DFT results

At the RPA+rSE@PBEsol//r2SCAN+rVV10 level, acetic acid adsorbed on Si(100)-(2×1), with one OH and one H on each dimer, and every OH on the same side of the row (coverage 0.85 per nm², intact) (remark: not checked against measurements; at best metastable, as a reacted form is lower in r2SCAN+rVV10) shows an energy of adsorption, negative when adsorption is favorable of -0.78 eV.
At the ωB97M-V//r2SCAN+rVV10 level, AlEt3 adsorbed on α-quartz SiO2(0001) with 9.7 geminal silanols per nm² (coverage 0.70 × 10¹⁴ cm⁻², molecular state) (remark: the same calculation in r2SCAN+rVV10 missed its lab check; counts from the monomer, though the vapour can be largely dimers) shows an energy of adsorption, negative when adsorption is favorable of -1.22 eV.
At the ωB97M-V//r2SCAN+rVV10 level, pyridine adsorbed on bare bixbyite In2O3(111) (coverage 0.56 × 10¹⁴ cm⁻², molecular state) shows an energy of adsorption, negative when adsorption is favorable of -1.42 eV.
According to RPA+rSE@PBEsol//r2SCAN+rVV10, AlMe2Cl adsorbed on fluorinated monoclinic HfO2(001), with 7.6 bridging F per nm² (coverage 0.95 per nm², intact) (remark: not checked against measurements; one of several forms of this termination; counts from the monomer, though the vapour can be largely dimers; the surface is metastable, as it has a lower form) has an energy of adsorption, negative when adsorption is favorable of -2.12 eV.
At the optB88-vdW//rev-vdW-DF2 level, CH2CHOH adsorbed on Ru(0001) (remark: the same calculation in rev-vdW-DF2 missed its lab check) shows an E<sub>ad</sub> (negative = bound) of -1.41 eV and a reaction energy to form it from the gases CH<sub>4</sub>, H<sub>2</sub>O and H<sub>2</sub> of 1.50 eV.
At the rev-vdW-DF2//r2SCAN+rVV10 level, SiH<sub>4</sub>* on rutile TiO<sub>2</sub>(110) fluorinated with 5.2 on-top and 5.2 bridging F per nm² (coverage 0.87 × 10¹⁴ cm⁻², molecular state) (remark: not checked against measurements; depends on the slab's thickness; the surface is metastable, as it has a lower form; at best metastable, as a reacted form is lower in r2SCAN+rVV10) shows an energy of adsorption, negative when adsorption is favorable of -0.15 eV.
At the ωB97M-V//r2SCAN+rVV10 level, atomic Cl adsorbed on hydroxylated hexagonal La2O3(0001), with 10.0 OH per nm² (coverage 0.83 per nm²) (remark: not checked against measurements; one of several forms of this termination; the surface is metastable, as it has a lower form) shows an energy of adsorption, negative when adsorption is favorable of -2.12 eV and an adsorption energy relative to ½ Cl<sub>2</sub> of -0.87 eV.
At the rev-vdW-DF2//r2SCAN+rVV10 level, AlCl3 on clean tetragonal SrTiO3(001) with an outermost TiO2 layer (coverage 0.83 per nm², intact) (remark: not checked against measurements; partly dissociated, with a bond stretched by over 18%; the real surface's reconstruction is left out; counts from the monomer, though the vapour can be largely dimers) shows an energy of adsorption, negative when adsorption is favorable of -3.55 eV.
According to rev-vdW-DF2, CH<sub>3</sub>CCH on N-terminated ε-TaN(10-11) (remark: this method missed its lab check) has an E<sub>ad</sub> (negative = bound) of -3.53 eV and an E<sub>f</sub> (vs. CH<sub>4</sub>(g), H<sub>2</sub>(g)) of 1.31 eV.
At the rev-vdW-DF2 level, NiCp2 adsorbed on Ni-terminated δ-Ni2Si(100) (axes b < a < c) (remark: this method missed its lab check) shows an E<sub>ad</sub> (negative = bound) of -1.74 eV and a formation energy w.r.t. Ni(s) + CH<sub>4</sub>(g) + H<sub>2</sub>(g) of 11.17 eV.
At the r2SCAN+rVV10//rev-vdW-DF2 level, HI/Ir(111) (remark: the same calculation in rev-vdW-DF2 missed its lab check; some starts fell apart, so it may be short-lived) shows an E<sub>ad</sub> (negative = bound) of -0.86 eV.
According to r2SCAN+rVV10, HBr on hydroxyl-covered wurtzite ZnO(0001), bridging OH density 5.6 nm⁻² (coverage 0.92 × 10¹⁴ cm⁻², molecular state) (remark: not checked against measurements; the slab has an unscreened polarization field; at best metastable, as a reacted form is lower in r2SCAN+rVV10; a bond of the surface opens) has an energy of adsorption, negative when adsorption is favorable of -0.22 eV.
At the ωB97M-V//r2SCAN+rVV10 level, SiMe3(OMe) adsorbed on bare Ge(100), with buckled dimers (p(2×2)) (coverage 0.78 × 10¹⁴ cm⁻², molecular state) (remark: the same calculation in r2SCAN+rVV10 missed its lab check) shows an energy of adsorption, negative when adsorption is favorable of -1.20 eV.
According to RPBE//rev-vdW-DF2, HCl adsorbed on the Mo(110) surface precovered with 5.3 × 10^14 Cl atoms/cm² (surface cell area 1.12 nm²) (remark: the same calculation in rev-vdW-DF2 missed its lab check on clean surfaces; an adsorbed state may be short-lived) has an E<sub>ad</sub> (negative = bound) of 0.27 eV and a shift in adsorption energy vs. the clean surface (positive if weaker) of 0.21 eV.
According to rev-vdW-DF2//r2SCAN+rVV10, H<sub>2</sub>Se on an isolated monolayer of MoS<sub>2</sub> (coverage 0.72 × 10¹⁴ cm⁻², molecular state) (remark: not checked against measurements) has an energy of adsorption, negative when adsorption is favorable of -0.19 eV.
According to RPBE//rev-vdW-DF2, AlH3(N(CH3)3) adsorbed on Al/Ni-terminated NiAl(110) precovered with 6.4 Cl per nm² (surface cell area 0.94 nm²) (remark: the same calculation in rev-vdW-DF2 missed its lab check on clean surfaces; the layer rearranges into a higher form than its reference, and a lower one may exist; the search may have missed a lower arrangement of the layer) has an E<sub>ad</sub> (negative = bound) of -1.46 eV and a shift in adsorption energy vs. the clean surface (positive if weaker) of -0.41 eV.
According to rev-vdW-DF2//r2SCAN+rVV10, Mo(C6H6)2 adsorbed on hydroxylated α-Al2O3(0001), with 15.3 bridging OH per nm² (coverage 0.73 per nm², intact) (remark: not checked against measurements) has an energy of adsorption, negative when adsorption is favorable of -0.71 eV.
At the r2SCAN+rVV10 level, atomic Cl adsorbed on fluorinated monoclinic ZrO2(-111), with 18.0 F per nm² (surface concentration 0.75E14 cm-2) (remark: not checked against measurements; the surface is metastable, as it has a lower form) shows an energy of adsorption, negative when adsorption is favorable of -0.44 eV and an adsorption energy relative to ½ Cl<sub>2</sub> of 0.87 eV.
At the RPA+rSE@PBEsol//r2SCAN+rVV10 level, H<sub>2</sub>O adsorbed on amorphous Si<sub>3</sub>N<sub>4</sub> with 4.3 NH<sub>2</sub> and 4.3 NH per nm² (coverage 0.86 × 10¹⁴ cm⁻², molecular state) (remark: not checked against measurements; one small patch, and a learned potential made the glass; the surface is metastable, as it has a lower form) shows an energy of adsorption, negative when adsorption is favorable of -0.70 eV.
At the rev-vdW-DF2 level, Cu(acac)2 adsorbed on Al-terminated θ-CuAl2(001) precovered with 3.8 CH3 per nm² (1.83 nm² cell, acac: acetylacetonate) (remark: this method missed its lab check on clean surfaces; the surface itself rearranges; it may split as it lands; the search may have missed a lower arrangement of the layer) shows an E<sub>ad</sub> (negative = bound) of -4.49 eV.
At the rev-vdW-DF2 level, CH3CN adsorbed on Si-terminated CoSi2(111) (remark: this method missed its lab check) shows an E<sub>ad</sub> (negative = bound) of -1.25 eV and a reaction energy to form it from the gases CH<sub>4</sub>, NH<sub>3</sub> and H<sub>2</sub> of 2.16 eV.
According to r2SCAN+rVV10, SiCl<sub>4</sub> on AlN(0001) carrying F at a 3:4 ratio to the top Al atoms (coverage 1.00 × 10¹⁴ cm⁻², molecular state) (remark: not checked against measurements; the slab has an unscreened polarization field; at best metastable, as a reacted form is lower in r2SCAN+rVV10; a bond of the surface opens) has an energy of adsorption, negative when adsorption is favorable of -1.48 eV.
At the rev-vdW-DF2 level, H<sub>2</sub>* on Al/Sc-terminated Al<sub>3</sub>Sc(111) precovered with 13.8 Al*/nm² (surface cell area 1.16 nm²) (remark: this method missed its lab check on clean surfaces) shows an E<sub>ad</sub> (negative = bound) of -0.05 eV.
At the optB88-vdW//rev-vdW-DF2 level, AlF<sub>2</sub>I adsorbed on the Al-terminated Al<sub>3</sub>Ta(110) surface (remark: the same calculation in rev-vdW-DF2 missed its lab check) shows an E<sub>ad</sub> (negative = bound) of -2.54 eV and a formation energy (reference phases: Al(s), HF(g), HI(g), H<sub>2</sub>(g)) of -6.22 eV.
According to RPBE//rev-vdW-DF2, HBr(ads) on the mixed Si–Ti termination of C54-TiSi<sub>2</sub>(131) (unit cell edges a < b < c) (remark: the same calculation in rev-vdW-DF2 missed its lab check; some starts fell apart, so it may be short-lived) has an E<sub>ad</sub> (negative = bound) of 0.24 eV.
According to optB88-vdW//rev-vdW-DF2, C<sub>2</sub>H<sub>4</sub>/t-WSi<sub>2</sub>(112) (Si-terminated) (remark: the same calculation in rev-vdW-DF2 missed its lab check) has an E<sub>ad</sub> (negative = bound) of -1.36 eV and an E<sub>f</sub> (vs. CH<sub>4</sub>(g), H<sub>2</sub>(g)) of 0.95 eV.
At the HSE06-D3//r2SCAN+rVV10 level, H adatom on freestanding monolayer MoSe<sub>2</sub> (surface concentration 0.66E14 cm-2) (remark: not checked against measurements) shows an energy of adsorption, negative when adsorption is favorable of -1.10 eV and an adsorption energy relative to ½ H<sub>2</sub> of 1.17 eV.
According to rev-vdW-DF2, NO* on Si-terminated PtSi(011) (setting with b < a < c) (remark: this method missed its lab check) has an E<sub>ad</sub> (negative = bound) of -1.42 eV and a reaction energy to form it from the gases NH<sub>3</sub>, H<sub>2</sub>O and H<sub>2</sub> of 2.80 eV.
According to RPBE//rev-vdW-DF2, Cl* on O-precovered, Si-terminated tetragonal MoSi<sub>2</sub>(112) (9.7 O/nm²) (surface cell area 1.24 nm²) (remark: the same calculation in rev-vdW-DF2 missed its lab check on clean surfaces; the surface itself rearranges; the layer rearranges into a lower form than its reference; the layer has a lower arrangement that the search missed; the search may have missed a lower arrangement of the layer; may include a further rebuilding of the surface) has an E<sub>ad</sub> (negative = bound) of -3.30 eV and a shift in adsorption energy vs. the clean surface (positive if weaker) of 0.16 eV.
According to ωB97M-V//r2SCAN+rVV10, CO2 adsorbed on bare Si0.5Ge0.5(100), with buckled dimers (p(2×2)) (coverage 0.82 per nm², intact) (remark: the same calculation in r2SCAN+rVV10 missed its lab check; one random arrangement of the alloy) has an energy of adsorption, negative when adsorption is favorable of -0.84 eV.
According to HSE06-D3//r2SCAN+rVV10, CH<sub>4</sub> on pristine cubic (bixbyite) Y<sub>2</sub>O<sub>3</sub>(111) (coverage 0.52 × 10¹⁴ cm⁻², molecular state) has an energy of adsorption, negative when adsorption is favorable of -0.37 eV.
At the r2SCAN+rVV10//rev-vdW-DF2 level, SiH<sub>2</sub>F<sub>2</sub> adsorbed on the Si-terminated NiSi<sub>2</sub>(111) surface (remark: the same calculation in rev-vdW-DF2 missed its lab check) shows an E<sub>ad</sub> (negative = bound) of -0.24 eV and a reaction energy to form it from the gases HF, SiH<sub>4</sub> and H<sub>2</sub> of -2.84 eV.